Calculated properties

According to PBEsol ΔSCF on r2SCAN+rVV10 geometries, a surface Ti atom (bonded to 5 O, and to O of the adsorbate; 0.9 Å below the adsorbate-free surface's top heavy atom; one of 2 alike) beside intact adsorbed Mo(CO)6 on clean anatase TiO2(101) (areal coverage of 0.86 per square nanometer) (remark: its lab check passed, but had no case like this; its calibration, in a metal, may not carry over; less sure, as electrons probably drifted into a level that the hole pulls down; less sure for a transition metal in a compound) has a binding energy E_b of the titanium 2p3/2 level with respect to the vacuum level of the surface without adsorbates (calibrated to one measured line) of 462.88 eV.
At the r2SCAN ΔSCF on r2SCAN+rVV10 geometries level, a surface Ti atom (bonded to 6 Si, and to N, O and C of the adsorbate; level with the adsorbate-free surface's top heavy atom) beside reacted Co(CO)3(NO) (split into C3CoO3 (on Si and Ti), N (on Si and Ti) and O (on Si and Ti)) on bare C54-TiSi2(001) (coverage 0.64 per nm²) (remark: its lab check passed, but had no case like this; the thin slab distorts; the surface is metastable, as it has a lower form; its calibration, in a metal, may not carry over; other products may be lower) shows a binding energy of the Ti 2p3/2 photoemission line (zero at the Fermi level, calibrated using one measured line) of 454.08 eV.
According to r2SCAN ΔSCF on r2SCAN+rVV10 geometries, a Ti atom (bonded to 4 N, and to 2 O of the surface) of intact adsorbed Ti(NMe2)4 on pristine monoclinic ZrO2(-111) (areal coverage of 0.75 per square nanometer) (remark: its lab check passed, but had no case like this; its calibration, in a metal, may not carry over; less sure for a transition metal in a compound) has a binding energy E_b of the titanium 2p3/2 level with respect to the vacuum level of the surface without adsorbates (calibrated to one measured line) of 461.41 eV.
According to r2SCAN ΔSCF on r2SCAN+rVV10 geometries, a Ti atom (in Br2Ti; bonded to 2 Br, and to 2 O of the surface) of the adsorbed product of the step O-H* + O-TiBr3* → (O)2TiBr2* + HBr (earlier: TiBr4 binds at O-H and loses Br as HBr) on amorphous SiO2 with a surface OH density of 4.1 nm⁻² (areal coverage of 0.69 per square nanometer) (remark: its lab check passed, but had no case like this; one small patch, and a learned potential made the glass; the surface is metastable, as it has a lower form; its calibration, in a metal, may not carry over; the product may have lower forms; less sure for a transition metal in a compound) has a binding energy E_b of the titanium 2p3/2 level with respect to the vacuum level of the surface without adsorbates (calibrated to one measured line) of 463.75 eV.
At the r2SCAN ΔSCF on r2SCAN+rVV10 geometries level, a surface Ti atom (bonded to 5 N, and to Cl of the adsorbate; level with the adsorbate-free surface's top heavy atom; one of 4 alike) beside intact adsorbed GeCl4 on pristine TiN (100) facet (areal coverage of 0.86 per square nanometer) (remark: its lab check passed, but had no case like this; partly dissociated, with a bond stretched by over 18%; its calibration, in a metal, may not carry over) shows a binding energy of the Ti 2p3/2 photoemission line (zero at the Fermi level, calibrated using one measured line) of 455.01 eV.
At the PBEsol ΔSCF on r2SCAN geometries level, a Ti atom (bonded to 5 N at 2.02 to 2.19 Å and 1 Cl at 2.54 Å; bonded to the added Cl; in the electrode's outer plane) at Cl on O's site (2.3 Å into the monoclinic ZrO2(010) from the electrode's outer plane) in a stack of TiN(001)/m-ZrO2(010)/TiN(001) stack (remark: atoms' shifts narrowly missed their lab check; one small model of the interface; the stack has a lower, rebuilt form; includes a wider rearrangement of the stack; the stack's own moments are left out) shows a Ti 2p3/2 CEBE (zero at E_F, scale calibrated to one measured line) of 455.39 eV, a Ti 2p core-level shift relative to the mean binding energy inside the defect-free electrode of -0.16 eV, an initial-state contribution to the Ti 2p core-level shift relative to the mean line position inside the electrode without the defect of -0.15 eV and a Ti 2p BE shift due to core-hole screening, relative to the mean line inside the electrode with the defect absent of -0.01 eV.
According to PBEsol ΔSCF on r2SCAN geometries, a Ti atom (bonded to 5 N at 2.03 to 2.12 Å; 2.2 Å from the defect's centre; 2.1 Å into the electrode from the electrode's other outer plane) at an N vacancy (4.2 Å into the electrode from the electrode's outer plane) in a stack of amorphous HfO2 between TiN(001) electrodes (remark: atoms' shifts narrowly missed their lab check; one small model of the interface; the stack has a lower, rebuilt form) has a Ti 2p3/2 CEBE (zero at E_F, scale calibrated to one measured line) of 455.22 eV, a Ti 2p core-level shift relative to the mean binding energy inside the defect-free electrode of -0.39 eV, an initial-state contribution to the Ti 2p core-level shift relative to the mean line position inside the electrode without the defect of -0.43 eV and a Ti 2p BE shift due to core-hole screening, relative to the mean line inside the electrode with the defect absent of 0.04 eV.
At the r2SCAN ΔSCF level, a Ti atom (bonded to 1 C at 2.23 Å, 1 N at 2.23 Å, 3 Al at 2.68 to 2.94 Å and 1 Hf at 3.20 Å; bonded to the added N; in the electrode's outer plane) at N on O's site (1.7 Å into the monoclinic HfO2(001) from the electrode's outer plane) in a stack of monoclinic HfO2(001) film with Ti3AlC(001) top and bottom electrodes (remark: atoms' shifts narrowly missed their lab check; one small model of the interface; atoms move off their sites; the stack's own moments are left out) shows a Ti 2p3/2 CEBE (zero at E_F, scale calibrated to one measured line) of 454.53 eV and a Ti 2p core-level shift relative to the mean binding energy inside the defect-free electrode of 0.35 eV.
According to r2SCAN ΔSCF, a Ti atom (bonded to 5 N at 2.05 to 2.19 Å and 1 O at 2.17 Å; bonded to the added O; 4.2 Å into the electrode from the electrode's outer plane) at O on N's site (4.2 Å into the electrode from the electrode's outer plane) in a stack of metal-insulator-metal stack (amorphous SiO2, TiN(001) electrodes, O excess of 1.7 atoms/nm²) (remark: atoms' shifts narrowly missed their lab check; one small model of the interface) has a Ti 2p3/2 CEBE (zero at E_F, scale calibrated to one measured line) of 454.97 eV and a Ti 2p core-level shift relative to the mean binding energy inside the defect-free electrode of -0.13 eV.
At the r2SCAN ΔSCF on r2SCAN+rVV10 geometries level, a Ti atom (bonded to 4 O, and to O of the surface) of intact adsorbed Ti(OMe)4 on hydroxylated monoclinic HfO2(-111), with 2.3 terminal OH and 2.3 bridging OH per nm² (coverage 0.76 per nm²) (remark: its lab check passed, but had no case like this; its calibration, in a metal, may not carry over; a bond of the surface opens; less sure, as electrons probably drifted into a level that the hole pulls down; less sure for a transition metal in a compound) shows a binding energy E_b of the titanium 2p3/2 level with respect to the vacuum level of the surface without adsorbates (calibrated to one measured line) of 463.25 eV.
According to r2SCAN ΔSCF on r2SCAN+rVV10 geometries, a Ti atom (in Cl3Ti; bonded to 3 Cl, and to 2 O of the surface) of the adsorbed product of the step TiCl4 → TiCl3* + Cl* on W(110)-(2×1) with 0.5 ML of O in threefold hollow sites (areal coverage of 0.88 per square nanometer) (remark: its lab check passed, but had no case like this; its calibration, in a metal, may not carry over; the product may have lower forms; less sure for a transition metal in a compound) has a binding energy of the Ti 2p3/2 photoemission line (zero at the Fermi level, calibrated using one measured line) of 455.56 eV.
At the PBEsol ΔSCF on r2SCAN+rVV10 geometries level, a surface Ti atom (bonded to 9 Ti, and to 2 C and 2 O of the adsorbate; 0.3 Å above the adsorbate-free surface's top heavy atom) beside reacted Mo(CO)6 (split into C4MoO4 (on Ti), C (on Ti), O (on Ti) and CO (on Ti)) on uncovered (0001) face of titanium (areal coverage of 0.84 per square nanometer) (remark: its lab check passed, but had no case like this; other products may be lower) shows a binding energy of the Ti 2p3/2 photoemission line (zero at the Fermi level, calibrated using one measured line) of 454.07 eV and a Ti 2p3/2 chemical shift referenced to the substrate's own Ti 2p3/2 line of 0.34 eV.
According to r2SCAN ΔSCF, a Ti atom (bonded to 5 N at 1.93 to 2.13 Å; 2.2 Å from the defect's centre; in the electrode's outer plane) at an O vacancy (1.9 Å into the amorphous Ta2O5 from the electrode's outer plane) in a stack of amorphous Ta2O5 between TiN(001) electrodes with 5.2 more O per nm² (remark: atoms' shifts narrowly missed their lab check; one small model of the interface; a lower structure may be missing) has a Ti 2p3/2 CEBE (zero at E_F, scale calibrated to one measured line) of 455.59 eV and a Ti 2p core-level shift relative to the mean binding energy inside the defect-free electrode of 0.54 eV.